First-principles data

Crystal & Space group & Method & Computed bandgap energy [eV] \\
\hline
cubic Sr3GaO & Pm-3m, no. 221 & r²SCAN+D4 & 0.00 \\
monoclinic Ba4SrMg3Si4 & Pm, no. 6 & revPBE0 & 0.95 \\